Simulation summary

When a Zn atom (neighbours O at 1.89, 1.95 and 1.99 Å; H at 1.75 Å; nearest metal Ga at 2.97 Å; 1.75 Å from the defect) at an O vacancy holding one H (charge +1; as H on metal; the missing O was bonded to 1 In and 2 Zn; nearest metals Zn at 2.0 Å, In at 2.1 Å, Zn at 2.3 Å, Ga at 2.8 Å and Ga at 3.0 Å) in non-crystalline InGaZnO4 is calculated with r²SCAN (remark: such values missed their lab check; a learned potential made the glass), the ⁶⁷Zn quadrupole coupling constant (C_Q) is 21.6 MHz and the EFG asymmetry parameter η is 0.54. We ran HSE06 on r2SCAN geometries on a Zn atom (bonded to 5 O; 2.51 Å from the defect) at interstitial H (charge +1; as a hydroxyl; nearest metals Zn at 2.4 Å, Zn at 2.5 Å, Zn at 2.6 Å, Zn at 2.6 Å and Zn at 2.7 Å) in amorphous ternary oxide containing indium and zinc in a mole ratio of 1 to 5 (remark: such values missed their lab check; a learned potential made the glass; includes a lasting rearrangement of the glass) and found that its ⁶⁷Zn quadrupole coupling constant (C_Q) is 18.2 MHz.